Relaxed structures from a DFT study of Pb at the coincidence interface of Cu(111) with β-Si3N4(0001)

They can include metastable forms and reference structures, such as a clean host or a free molecule. Learned potentials proposed many of the starting structures, and made any amorphous part.

A periodic cell (Cu59N32PbSi24), relaxed in r2SCAN with the first 23 atoms held:
116
Lattice="7.5849 0 0 -3.7924 6.5687 0 0 0 25.8632" pbc="T T T"
N 2.398 0.211 22.353
N 6.218 1.977 22.353
Si 0.215 2.674 22.405
N 0.006 4.386 22.438
N 2.779 4.402 22.353
Si -1.581 5.061 22.405
Si 1.384 5.423 22.405
Si 2.376 1.151 23.797
Si 5.415 1.488 23.797
N 1.024 2.183 23.835
N 3.799 2.197 23.798
Si 3.604 3.951 23.797
N -2.411 4.607 23.835
N 1.406 6.37 23.835
Cu 0.073 2.855 25.473
Cu -1.353 5.094 25.473
Cu 1.299 5.21 25.473
Cu 3.699 0.677 25.832
Cu 5.165 2.87 25.832
Cu 2.532 3.043 25.832
Cu 1.276 0.68 25.851
Cu 6.373 0.77 25.851
Cu 3.747 5.14 25.851
Cu -0.012 4.397 1.662
Cu 5.034 0.009 1.939
Cu 1.246 2.222 1.932
Cu -2.524 4.391 1.937
Cu -0.011 0.017 1.995
Cu -1.231 2.225 1.958
Cu 3.779 2.208 1.97
Cu 2.475 4.428 1.951
Cu -1.278 6.538 1.956
Cu -0.027 1.497 4.006
Cu 2.49 1.485 3.99
Cu 5.03 1.492 3.992
Cu -1.279 3.691 3.961
Cu 1.211 3.688 3.955
Cu 3.753 3.687 3.988
Cu -0.028 5.848 3.965
Cu -2.557 5.863 3.997
Cu 2.486 5.873 4.003
Cu 1.203 0.774 6.043
Cu 3.741 0.768 6.036
Cu 6.267 0.775 6.045
Cu -0.051 2.964 6.046
Cu 2.469 2.964 6.038
Cu 5.008 2.966 6.033
Cu 1.211 5.149 6.042
Cu -1.322 5.153 6.023
Cu 3.737 5.158 6.034
Cu -0.089 4.446 8.05
Cu 7.512 0.049 8.1
Cu 2.435 0.067 8.077
Cu 5.004 0.057 8.094
Cu 1.202 2.235 8.106
Cu 3.732 2.242 8.095
Cu 6.251 2.227 8.105
Cu 2.472 4.433 8.104
Cu 4.965 4.444 8.071
Cu -1.442 3.726 10.075
Cu -0.132 5.977 10.063
Cu -0.108 1.452 10.191
Cu 2.506 1.5 10.196
Cu 4.977 1.506 10.215
Cu 3.769 3.68 10.203
Cu -2.594 5.908 10.188
Cu 2.489 5.932 10.198
Pb 1.082 3.755 10.586
Cu 3.822 0.593 12.244
Cu 5.23 2.987 12.24
Cu 6.272 0.612 12.264
Cu 1.211 0.87 12.254
Cu 3.991 5.122 12.252
Cu 2.703 2.849 12.432
N 0.05 4.36 13.508
Si -1.595 4.984 13.628
Si 1.4 5.488 13.64
N 2.462 0.132 13.665
N 6.264 2.032 13.679
Si 0.305 2.622 13.657
N 2.76 4.412 13.682
N 3.81 2.19 14.996
Si 2.444 1.122 15.091
Si 5.41 1.523 15.091
Si 3.607 3.915 15.1
N -2.384 4.58 15.137
N 1.419 6.374 15.142
N 1.054 2.151 15.152
N 0.03 4.372 16.534
N 2.423 0.208 16.568
N 6.219 1.966 16.566
Si 0.22 2.657 16.577
N 2.812 4.392 16.567
Si -1.554 5.057 16.573
Si 1.411 5.407 16.573
Si 2.426 1.157 18.015
Si 5.394 1.504 18.013
N 1.022 2.168 18.029
N 3.81 2.19 17.996
Si 3.615 3.905 18.017
N -2.389 4.609 18.024
N 1.426 6.352 18.024
N 2.402 0.217 19.468
N 6.218 1.961 19.466
Si 0.214 2.666 19.48
N 0.016 4.38 19.477
N 2.802 4.397 19.465
Si -1.568 5.064 19.481
Si 1.399 5.411 19.479
Si 2.414 1.168 20.914
Si 5.386 1.504 20.913
N 1.016 2.182 20.93
N 3.803 2.194 20.933
Si 3.608 3.91 20.915
N -2.398 4.613 20.928
N 1.414 6.355 20.927

A periodic cell (Cu59N32PbSi24), relaxed in r2SCAN with the first 23 atoms held:
116
Lattice="7.5849 0 0 -3.7924 6.5687 0 0 0 25.8632" pbc="T T T"
N 2.398 0.211 22.353
N 6.218 1.977 22.353
Si 0.215 2.674 22.405
N 0.006 4.386 22.438
N 2.779 4.402 22.353
Si -1.581 5.061 22.405
Si 1.384 5.423 22.405
Si 2.376 1.151 23.797
Si 5.415 1.488 23.797
N 1.024 2.183 23.835
N 3.799 2.197 23.798
Si 3.604 3.951 23.797
N -2.411 4.607 23.835
N 1.406 6.37 23.835
Cu 0.073 2.855 25.473
Cu -1.353 5.094 25.473
Cu 1.299 5.21 25.473
Cu 3.699 0.677 25.832
Cu 5.165 2.87 25.832
Cu 2.532 3.043 25.832
Cu 1.276 0.68 25.851
Cu 6.373 0.77 25.851
Cu 3.747 5.14 25.851
Cu 0.027 4.375 1.654
Cu -1.19 2.204 1.94
Cu 1.288 2.197 1.931
Cu -2.488 4.372 1.923
Cu -1.244 6.51 1.94
Cu 1.279 6.551 1.924
Cu 3.818 2.183 1.958
Cu 2.515 4.404 1.952
Cu -3.771 6.566 1.987
Cu -1.205 3.647 3.928
Cu 1.283 3.642 3.94
Cu 0.044 5.801 3.934
Cu 2.564 1.434 3.972
Cu 5.107 1.447 3.973
Cu 0.042 1.452 3.992
Cu 3.828 3.641 3.969
Cu -2.487 5.819 3.976
Cu 2.558 5.831 3.991
Cu 1.308 0.7 6.018
Cu 3.851 0.696 6.002
Cu 6.376 0.706 6.039
Cu 0.048 2.897 6.011
Cu 2.571 2.897 5.996
Cu 5.118 2.904 6.002
Cu -1.212 5.08 5.982
Cu 1.317 5.086 6.007
Cu 3.85 5.094 6.01
Cu 1.315 2.135 8.037
Cu 3.861 2.162 8.029
Cu -2.458 4.369 8.041
Cu 0.05 4.359 8.003
Cu 2.617 4.367 8.035
Cu -1.21 6.515 8.027
Cu -1.207 2.144 8.088
Cu -3.731 6.532 8.116
Cu 1.342 6.541 8.075
Cu 1.3 3.644 9.932
Cu 2.607 1.341 10.005
Cu -1.166 3.63 10.059
Cu 3.939 3.652 10.055
Cu 0.085 5.775 10.061
Cu 0.035 1.431 10.194
Cu 5.095 1.419 10.165
Cu -2.42 5.82 10.205
Cu 2.581 5.788 10.215
Pb 2.51 2.942 12.126
Cu 3.809 0.434 12.179
Cu 6.244 0.609 12.227
Cu 5.314 3.024 12.159
Cu 4.043 5.14 12.232
Cu 1.141 0.782 12.281
N 0.012 4.357 13.563
N 2.433 0.131 13.68
N 6.197 2.019 13.674
Si 0.209 2.627 13.707
N 2.751 4.61 13.743
Si -1.628 4.983 13.653
Si 1.303 5.554 13.674
N 3.741 2.245 14.986
Si 2.406 1.134 15.1
Si 5.339 1.565 15.104
Si 3.563 3.975 15.123
N 1.006 2.155 15.165
N -2.412 4.586 15.163
N 1.315 6.426 15.182
N 2.39 0.225 16.578
N 6.176 1.992 16.572
Si 0.183 2.672 16.594
N -0.001 4.387 16.558
N 2.774 4.435 16.59
Si -1.583 5.072 16.59
Si 1.364 5.44 16.596
Si 2.399 1.172 18.022
Si 5.363 1.526 18.025
N 0.993 2.178 18.036
N 3.778 2.211 17.998
Si 3.586 3.927 18.027
N -2.416 4.624 18.038
N 1.392 6.376 18.047
N 2.387 0.227 19.471
N 6.199 1.977 19.472
Si 0.196 2.677 19.489
N 0 4.391 19.486
N 2.783 4.411 19.477
Si -1.584 5.075 19.487
Si 1.38 5.424 19.491
Si 2.406 1.173 20.917
Si 5.376 1.511 20.919
N 1.008 2.186 20.93
N 3.793 2.2 20.934
Si 3.601 3.915 20.917
N -2.407 4.617 20.932
N 1.403 6.363 20.936

A periodic cell (Cu59N32PbSi24), relaxed in r2SCAN with the first 23 atoms held:
116
Lattice="7.5849 0 0 -3.7924 6.5687 0 0 0 25.8632" pbc="T T T"
N 2.398 0.211 22.353
N 6.218 1.977 22.353
Si 0.215 2.674 22.405
N 0.006 4.386 22.438
N 2.779 4.402 22.353
Si -1.581 5.061 22.405
Si 1.384 5.423 22.405
Si 2.376 1.151 23.797
Si 5.415 1.488 23.797
N 1.024 2.183 23.835
N 3.799 2.197 23.798
Si 3.604 3.951 23.797
N -2.411 4.607 23.835
N 1.406 6.37 23.835
Cu 0.073 2.855 25.473
Cu -1.353 5.094 25.473
Cu 1.299 5.21 25.473
Cu 3.699 0.677 25.832
Cu 5.165 2.87 25.832
Cu 2.532 3.043 25.832
Cu 1.276 0.68 25.851
Cu 6.373 0.77 25.851
Cu 3.747 5.14 25.851
Cu -0.018 4.368 1.659
Cu 1.241 2.196 1.928
Cu 5.052 4.362 1.941
Cu -1.286 6.503 1.943
Cu 1.239 6.547 1.932
Cu -1.241 2.2 1.96
Cu 3.772 2.18 1.965
Cu 2.472 4.402 1.952
Cu 3.777 6.56 1.993
Cu 1.195 3.636 3.945
Cu -0.042 5.789 3.95
Cu -0.043 1.446 3.999
Cu 2.477 1.422 3.97
Cu 5.016 1.435 3.986
Cu -1.296 3.638 3.969
Cu 3.74 3.631 3.986
Cu -2.568 5.805 4
Cu 2.475 5.819 4.002
Cu 1.184 0.695 6.026
Cu 3.714 0.687 6.012
Cu 6.248 0.698 6.039
Cu -0.076 2.889 6.041
Cu 2.443 2.873 5.999
Cu 4.991 2.889 6.036
Cu -1.333 5.071 6.045
Cu 1.187 5.07 6.035
Cu 3.727 5.074 6.037
Cu 2.45 4.282 8.037
Cu 1.146 6.548 8.047
Cu 1.169 2.125 8.078
Cu 3.696 2.143 8.065
Cu 6.23 2.139 8.114
Cu -0.096 4.325 8.094
Cu 4.96 4.338 8.104
Cu -1.39 6.538 8.078
Cu 3.7 6.524 8.079
Cu -1.377 3.609 10.134
Cu -0.239 5.795 10.095
Cu -0.098 1.422 10.209
Cu 2.439 1.43 10.172
Cu 4.922 1.463 10.187
Cu 1.066 3.46 10.151
Cu 3.753 3.516 10.203
Cu -2.588 5.802 10.212
Pb 2.299 5.68 10.399
Cu 3.772 0.69 12.241
Cu 1.196 0.891 12.25
Cu 5.149 2.944 12.256
Cu 2.43 2.995 12.26
Cu 4.05 5.081 12.331
Cu 6.261 0.687 12.378
N 0.034 4.431 13.508
Si 0.316 2.704 13.641
Si -1.6 5.051 13.639
N 2.454 0.198 13.668
N 6.273 2.104 13.708
N 2.73 4.409 13.683
Si 1.395 5.52 13.666
N 3.822 2.222 15.019
Si 2.443 1.175 15.095
Si 5.418 1.564 15.113
N 1.058 2.21 15.144
Si 3.602 3.937 15.099
N -2.395 4.626 15.141
N 1.429 6.413 15.158
N 0.026 4.41 16.539
N 2.416 0.246 16.566
N 6.228 1.997 16.583
Si 0.226 2.695 16.578
N 2.809 4.416 16.57
Si -1.56 5.094 16.575
Si 1.412 5.437 16.583
Si 2.428 1.183 18.018
Si 5.398 1.528 18.023
N 1.027 2.198 18.031
N 3.814 2.212 18.005
Si 3.616 3.927 18.017
N -2.391 4.635 18.025
N 1.428 6.376 18.034
N 2.402 0.233 19.467
N 6.222 1.976 19.475
Si 0.216 2.683 19.483
N 0.016 4.396 19.48
N 2.802 4.412 19.467
Si -1.568 5.08 19.481
Si 1.4 5.425 19.482
Si 2.415 1.175 20.916
Si 5.385 1.511 20.915
N 1.018 2.191 20.932
N 3.803 2.202 20.936
Si 3.609 3.918 20.914
N -2.398 4.621 20.927
N 1.413 6.362 20.932

A periodic cell (Cu59N32PbSi24), relaxed in r2SCAN with the first 23 atoms held:
116
Lattice="7.5849 0 0 -3.7924 6.5687 0 0 0 25.8632" pbc="T T T"
N 2.398 0.211 22.353
N 6.218 1.977 22.353
Si 0.215 2.674 22.405
N 0.006 4.386 22.438
N 2.779 4.402 22.353
Si -1.581 5.061 22.405
Si 1.384 5.423 22.405
Si 2.376 1.151 23.797
Si 5.415 1.488 23.797
N 1.024 2.183 23.835
N 3.799 2.197 23.798
Si 3.604 3.951 23.797
N -2.411 4.607 23.835
N 1.406 6.37 23.835
Cu 0.073 2.855 25.473
Cu -1.353 5.094 25.473
Cu 1.299 5.21 25.473
Cu 3.699 0.677 25.832
Cu 5.165 2.87 25.832
Cu 2.532 3.043 25.832
Cu 1.276 0.68 25.851
Cu 6.373 0.77 25.851
Cu 3.747 5.14 25.851
Cu 0.004 4.388 1.652
Cu -1.215 2.219 1.947
Cu 1.262 2.212 1.921
Cu -2.51 4.384 1.925
Cu 2.491 4.42 1.94
Cu -1.266 6.523 1.94
Cu 1.257 6.565 1.926
Cu 0.004 0.007 1.985
Cu 3.796 2.199 1.953
Cu -1.251 3.679 3.943
Cu 1.235 3.672 3.926
Cu -0.004 5.826 3.939
Cu 0.002 1.481 3.983
Cu 2.521 1.461 3.952
Cu 5.06 1.473 3.966
Cu 3.784 3.671 3.962
Cu -2.527 5.842 3.985
Cu 2.514 5.853 3.983
Cu 1.26 0.749 6.002
Cu 3.783 0.734 5.988
Cu 6.314 0.75 6.008
Cu -0.013 2.944 6.014
Cu 2.505 2.925 5.966
Cu 5.053 2.948 5.995
Cu -1.275 5.125 6.032
Cu 1.243 5.12 6.006
Cu 3.788 5.127 6.007
Cu 0.013 0.035 8.03
Cu 5.046 0.028 8.023
Cu 1.241 2.207 8.041
Cu 3.765 2.21 8.008
Cu 2.519 4.35 7.989
Cu 2.508 0.035 8.075
Cu 6.293 2.213 8.06
Cu -0.026 4.402 8.072
Cu 5.023 4.404 8.083
Cu 2.567 5.738 9.909
Cu -0.023 1.527 10.095
Cu 2.476 1.531 10.113
Cu 4.957 1.527 10.058
Cu 3.78 3.644 10.149
Cu -1.284 3.708 10.112
Cu 1.224 3.682 10.083
Cu 0.005 5.874 10.073
Cu -2.489 5.875 10.174
Pb 6.144 0.47 12.106
Cu 3.558 0.733 12.151
Cu 1.165 0.953 12.212
Cu 5.159 2.977 12.223
Cu 2.368 3.058 12.197
Cu 4.031 5.007 12.201
N -0.028 4.401 13.538
Si -1.669 5.024 13.63
N 2.382 0.173 13.662
N 6.215 2.122 13.741
Si 0.278 2.677 13.651
N 2.703 4.367 13.693
Si 1.332 5.395 13.797
N 3.779 2.188 15.041
Si 2.397 1.146 15.093
Si 5.377 1.556 15.138
Si 3.569 3.902 15.11
N -2.438 4.607 15.148
N 1.019 2.189 15.153
N 1.398 6.394 15.191
N -0.001 4.395 16.549
N 2.384 0.225 16.569
N 6.201 1.982 16.598
Si 0.199 2.678 16.588
N 2.779 4.396 16.584
Si -1.592 5.075 16.576
Si 1.387 5.419 16.621
Si 2.406 1.167 18.018
Si 5.377 1.518 18.04
N 1.008 2.185 18.035
N 3.792 2.197 18.014
Si 3.595 3.911 18.027
N -2.412 4.617 18.032
N 1.409 6.367 18.056
N 2.388 0.222 19.468
N 6.21 1.971 19.481
Si 0.205 2.675 19.488
N 0.004 4.387 19.485
N 2.789 4.402 19.476
Si -1.581 5.07 19.483
Si 1.387 5.415 19.498
Si 2.409 1.17 20.916
Si 5.379 1.509 20.922
N 1.013 2.186 20.932
N 3.797 2.196 20.938
Si 3.604 3.911 20.919
N -2.404 4.615 20.931
N 1.406 6.36 20.938

A periodic cell (Cu59N32PbSi24), relaxed in r2SCAN with the first 23 atoms held:
116
Lattice="7.5849 0 0 -3.7924 6.5687 0 0 0 25.8632" pbc="T T T"
N 2.398 0.211 22.353
N 6.218 1.977 22.353
Si 0.215 2.674 22.405
N 0.006 4.386 22.438
N 2.779 4.402 22.353
Si -1.581 5.061 22.405
Si 1.384 5.423 22.405
Si 2.376 1.151 23.797
Si 5.415 1.488 23.797
N 1.024 2.183 23.835
N 3.799 2.197 23.798
Si 3.604 3.951 23.797
N -2.411 4.607 23.835
N 1.406 6.37 23.835
Cu 0.073 2.855 25.473
Cu -1.353 5.094 25.473
Cu 1.299 5.21 25.473
Cu 3.699 0.677 25.832
Cu 5.165 2.87 25.832
Cu 2.532 3.043 25.832
Cu 1.276 0.68 25.851
Cu 6.373 0.77 25.851
Cu 3.747 5.14 25.851
Cu 0.017 4.384 1.655
Cu -1.201 2.212 1.945
Cu 1.275 2.207 1.933
Cu -2.498 4.38 1.926
Cu 1.27 6.562 1.933
Cu 0.013 0.004 1.995
Cu 3.809 2.194 1.964
Cu 2.506 4.415 1.955
Cu -1.254 6.522 1.951
Cu -1.224 3.666 3.934
Cu 1.262 3.664 3.946
Cu 0.024 5.817 3.947
Cu 0.019 1.472 3.998
Cu 2.542 1.456 3.978
Cu 5.087 1.464 3.981
Cu 3.808 3.664 3.979
Cu -2.509 5.832 3.996
Cu 2.537 5.847 4.011
Cu 1.272 0.731 6.024
Cu 3.819 0.72 6.003
Cu 0.013 2.935 6.019
Cu 2.539 2.934 6.007
Cu 5.093 2.938 6
Cu -1.24 5.101 6.007
Cu 1.282 5.11 6.046
Cu 6.343 0.734 6.056
Cu 3.812 5.118 6.051
Cu 1.249 2.209 8.018
Cu 3.857 2.215 7.99
Cu -1.252 6.53 8.014
Cu 0.02 0.001 8.139
Cu 5.093 0.004 8.103
Cu -1.238 2.181 8.1
Cu -2.505 4.388 8.083
Cu 0.018 4.388 8.078
Cu 2.568 4.399 8.114
Cu -1.222 3.656 10.111
Cu 1.251 3.718 10.118
Cu 0.081 5.764 10.145
Pb 2.57 1.465 10.227
Cu 5.154 1.464 10.197
Cu 3.88 3.705 10.199
Cu -2.51 5.761 10.243
Cu 2.55 5.829 10.245
Cu -0.053 1.474 10.255
Cu 5.202 2.998 12.233
Cu 3.88 0.533 12.35
Cu 6.266 0.612 12.272
Cu 2.382 3.056 12.322
Cu 3.948 5.105 12.274
Cu 1.126 0.839 12.367
N -0.007 4.383 13.536
Si -1.642 5.007 13.646
N 2.437 0.151 13.69
N 6.224 2.045 13.679
Si 0.263 2.657 13.655
N 2.706 4.431 13.691
Si 1.344 5.501 13.66
N 3.781 2.205 15.009
Si 2.411 1.149 15.105
Si 5.38 1.539 15.101
Si 3.565 3.922 15.104
N -2.432 4.601 15.149
N 1.02 2.175 15.153
N 1.391 6.391 15.16
N -0.002 4.39 16.545
N 2.392 0.225 16.575
N 6.194 1.981 16.573
Si 0.194 2.675 16.583
N 2.778 4.399 16.576
Si -1.586 5.074 16.578
Si 1.382 5.421 16.585
Si 2.405 1.169 18.02
Si 5.375 1.516 18.021
N 1.003 2.182 18.031
N 3.79 2.199 18.005
Si 3.593 3.914 18.02
N -2.413 4.62 18.03
N 1.407 6.364 18.035
N 2.388 0.223 19.47
N 6.206 1.969 19.47
Si 0.201 2.675 19.484
N 0.002 4.388 19.483
N 2.787 4.403 19.472
Si -1.582 5.071 19.482
Si 1.386 5.418 19.485
Si 2.407 1.171 20.915
Si 5.379 1.508 20.916
N 1.01 2.186 20.93
N 3.796 2.197 20.936
Si 3.602 3.913 20.915
N -2.405 4.616 20.931
N 1.406 6.359 20.933

A slab (Cu59N32PbSi24), relaxed in r2SCAN with the first 23 atoms held:
116
Lattice="7.5849 0 0 -3.7924 6.5687 0 0 0 37.65" pbc="T T F"
N 2.398 0.211 15.464
N 6.218 1.977 15.464
Si 0.215 2.674 15.516
N 0.006 4.386 15.549
N 2.779 4.402 15.464
Si -1.581 5.061 15.516
Si 1.384 5.423 15.516
Si 2.376 1.151 16.909
Si 5.415 1.488 16.909
N 1.024 2.183 16.947
N 3.798 2.197 16.91
Si 3.604 3.951 16.909
N -2.411 4.607 16.947
N 1.406 6.37 16.947
Cu 0.073 2.856 18.585
Cu -1.353 5.094 18.585
Cu 1.298 5.21 18.585
Cu 3.698 0.677 18.944
Cu 5.165 2.87 18.944
Cu 2.532 3.043 18.944
Cu 1.276 0.68 18.962
Cu 6.373 0.77 18.962
Cu 3.747 5.14 18.962
N 0.006 4.386 6.497
N 2.367 0.26 6.713
N 6.191 1.925 6.713
N 2.837 4.405 6.713
Si -0.025 2.71 6.967
Si 1.473 5.197 6.967
Si -1.43 5.251 6.967
Si 2.404 1.184 8.117
Si 5.373 1.495 8.117
Si 3.619 3.911 8.117
N 3.798 2.196 8.157
N 1.031 2.269 8.219
N -2.34 4.557 8.219
N 1.327 6.332 8.219
N 2.35 0.248 9.641
N 6.21 1.916 9.641
N 0.006 4.386 9.645
N 2.835 4.425 9.641
Si 0.184 2.659 9.695
Si -1.579 5.095 9.695
Si 1.413 5.404 9.695
Si 2.412 1.17 11.101
Si 5.38 1.509 11.101
N 1.013 2.193 11.132
N 3.798 2.196 11.111
Si 3.603 3.91 11.101
N -2.397 4.611 11.132
N 1.402 6.355 11.132
N 2.387 0.226 12.564
N 6.211 1.96 12.564
Si 0.203 2.672 12.588
N 0.006 4.386 12.589
N 2.797 4.404 12.563
Si -1.577 5.072 12.588
Si 1.392 5.414 12.588
Si 2.409 1.169 14.017
Si 5.383 1.507 14.017
N 1.011 2.185 14.038
N 3.798 2.197 14.044
Si 3.603 3.913 14.017
N -2.403 4.617 14.038
N 1.41 6.357 14.038
Cu 0.004 4.384 20.648
Cu -1.217 2.214 20.94
Cu 1.264 2.208 20.93
Cu -2.514 4.38 20.926
Cu 2.493 4.414 20.944
Cu -1.268 6.526 20.937
Cu 1.258 6.564 20.926
Cu 0.005 0.006 20.982
Cu 3.796 2.195 20.959
Cu -0.003 1.473 23.009
Cu 2.52 1.454 22.988
Cu 5.064 1.467 22.988
Cu -1.252 3.667 22.957
Cu 1.24 3.666 22.963
Cu 3.782 3.666 22.991
Cu -2.528 5.84 23.005
Cu -0.004 5.826 22.955
Cu 2.518 5.848 23.007
Cu 3.787 0.73 25.033
Cu 2.51 2.926 25.035
Cu 5.051 2.934 25.034
Cu 1.25 0.737 25.062
Cu 6.312 0.734 25.07
Cu -0.013 2.932 25.056
Cu -1.27 5.112 25.052
Cu 1.247 5.12 25.053
Cu 3.786 5.122 25.061
Cu 2.517 0.008 27.105
Cu 5.039 0.008 27.123
Cu 7.571 0.007 27.142
Cu 1.244 2.199 27.114
Cu 3.776 2.195 27.09
Cu 6.303 2.2 27.115
Cu -0.016 4.387 27.13
Cu 2.51 4.391 27.101
Cu 5.044 4.384 27.113
Cu 2.49 1.471 29.146
Cu 3.759 3.667 29.143
Cu -0.028 1.5 29.195
Cu 5.03 1.47 29.156
Cu -1.27 3.665 29.194
Cu 1.231 3.667 29.193
Cu -2.512 5.827 29.171
Cu -0.02 5.83 29.194
Cu 2.479 5.833 29.191
Cu 1.221 0.683 31.144
Cu 3.765 0.772 31.137
Cu 5 2.907 31.136
Cu 3.804 5.15 31.14
Cu 6.284 0.735 31.154
Pb 2.253 3.062 31.769

A slab (Cu59N32PbSi24), relaxed in r2SCAN with the first 23 atoms held:
116
Lattice="7.5849 0 0 -3.7924 6.5687 0 0 0 37.65" pbc="T T F"
N 2.398 0.211 15.464
N 6.218 1.977 15.464
Si 0.215 2.674 15.516
N 0.006 4.386 15.549
N 2.779 4.402 15.464
Si -1.581 5.061 15.516
Si 1.384 5.423 15.516
Si 2.376 1.151 16.909
Si 5.415 1.488 16.909
N 1.024 2.183 16.947
N 3.798 2.197 16.91
Si 3.604 3.951 16.909
N -2.411 4.607 16.947
N 1.406 6.37 16.947
Cu 0.073 2.856 18.585
Cu -1.353 5.094 18.585
Cu 1.298 5.21 18.585
Cu 3.698 0.677 18.944
Cu 5.165 2.87 18.944
Cu 2.532 3.043 18.944
Cu 1.276 0.68 18.962
Cu 6.373 0.77 18.962
Cu 3.747 5.14 18.962
N 0.006 4.386 6.497
N 2.367 0.26 6.712
N 6.191 1.925 6.712
N 2.837 4.405 6.712
Si -0.025 2.71 6.967
Si 1.474 5.197 6.967
Si -1.43 5.251 6.967
Si 2.404 1.184 8.116
Si 5.373 1.495 8.116
Si 3.619 3.911 8.116
N 3.799 2.197 8.157
N 1.031 2.269 8.218
N -2.34 4.557 8.218
N 1.327 6.332 8.218
N 2.35 0.248 9.64
N 6.21 1.916 9.64
N 0.006 4.386 9.645
N 2.835 4.425 9.64
Si 0.184 2.659 9.695
Si -1.579 5.095 9.695
Si 1.413 5.404 9.695
Si 2.412 1.17 11.101
Si 5.381 1.509 11.101
N 1.013 2.193 11.131
N 3.799 2.197 11.111
Si 3.603 3.91 11.101
N -2.397 4.611 11.131
N 1.402 6.355 11.131
N 2.387 0.226 12.563
N 6.211 1.96 12.563
Si 0.203 2.672 12.588
N 0.006 4.386 12.589
N 2.797 4.404 12.563
Si -1.577 5.072 12.588
Si 1.392 5.414 12.588
Si 2.41 1.169 14.017
Si 5.383 1.508 14.017
N 1.011 2.185 14.037
N 3.798 2.197 14.043
Si 3.603 3.913 14.017
N -2.403 4.617 14.037
N 1.41 6.357 14.038
Cu 0.002 4.382 20.651
Cu -1.22 2.211 20.942
Cu 1.262 2.205 20.924
Cu -2.516 4.379 20.927
Cu 2.491 4.413 20.937
Cu -1.27 6.524 20.938
Cu 1.256 6.564 20.927
Cu 0.002 0.004 20.984
Cu 3.794 2.192 20.956
Cu -0.002 1.471 23.01
Cu 2.517 1.451 22.985
Cu 5.061 1.463 22.99
Cu -1.255 3.662 22.957
Cu 1.241 3.661 22.951
Cu 3.777 3.662 22.986
Cu -2.533 5.836 23.006
Cu -0.006 5.821 22.956
Cu 2.514 5.84 23.007
Cu 3.783 0.726 25.031
Cu 2.507 2.92 25.037
Cu 5.046 2.928 25.031
Cu -1.276 5.107 25.049
Cu 1.243 5.104 25.049
Cu 1.247 0.732 25.062
Cu 6.311 0.727 25.064
Cu -0.008 2.931 25.05
Cu 3.781 5.115 25.062
Cu 2.513 0.001 27.097
Cu 7.562 0.002 27.149
Cu 1.238 2.192 27.118
Cu 3.777 2.185 27.093
Cu 6.306 2.195 27.097
Cu -0.025 4.38 27.133
Cu 2.505 4.383 27.107
Cu 5.04 4.378 27.106
Cu 1.246 6.56 27.106
Cu 5.067 1.435 29.132
Cu 2.491 1.455 29.128
Cu 3.769 3.656 29.126
Cu -0.037 1.492 29.22
Cu -1.28 3.653 29.197
Cu 1.219 3.661 29.183
Cu -2.518 5.824 29.161
Cu -0.02 5.825 29.194
Cu 2.477 5.822 29.22
Cu 1.317 0.695 31.139
Cu 3.735 0.763 31.126
Cu 2.526 2.907 31.124
Cu 4.988 2.893 31.126
Cu 3.866 5.038 31.139
Pb 6.317 0.66 31.823
